{"formula": "AlN:Sn (P6₃mc) with [Sn] = 6.7×10²⁰ cm⁻³ (1.39% of Al sites)", "case": "neutral dopants arranged periodically, fixed undoped r2SCAN cell, without spin-orbit interaction", "xc": "LAK on r²SCAN geometries", "remark": "not checked against measurements", "calculated mean energy of the minority-spin Sn s level in the gap (above the valence band edge) [eV]": 4.97, "calculated bottom of the minority-spin Sn s level in the gap (above the valence band edge) [eV]": 4.79, "calculated top of the minority-spin Sn s level in the gap (above the valence band edge) [eV]": 5.03, "filling of the minority-spin Sn s level in the gap [%]": 0.0, "share on Sn of the minority-spin Sn s level in the gap [%]": 32}